formula	system	functional	remark	oxygen-17 quadrupolar coupling C_Q [MHz]
low-density amorphous InGaZnO$_{4}$ (5.53 g/cm³)	O atom (bonded to 1 In, 2 Ga and 1 Zn at 1.85 to 2.60 Å), melt-quench model no. 3, without defects	LAK on r2SCAN geometries	such values missed their lab check; a learned potential made the glass	-3.10